Computed values

- Cd3Pd (space group Pm-3m, cubic): GGA-PBEsol mean Fermi velocity ⟨vF⟩ 11.72 10⁵ m/s